Computed values

According to HSE06, Sc incorporated on the Al sublattice adjacent to B incorporated on the Al sublattice in aluminium nitride (charge -1, spin 1/2, about C1 symmetry, nucleus: N with 4 Al at 1.88 to 1.93 Å, 3.54 Å from the atom with the most spin) has an isotropic ¹⁴N hyperfine coupling a of 33.8 MHz, an axial ¹⁴N hyperfine coupling b (A∥ = a + 2b) of 1.54 MHz, a quadrupole coupling eQVzz/h of ¹⁴N of 0.28 MHz, a field-gradient asymmetry η of 0.62, a net spin on the atom (in its Voronoi cell) of 0.060 electrons and a net s spin on the atom (in its PAW sphere) of 0.011 electrons.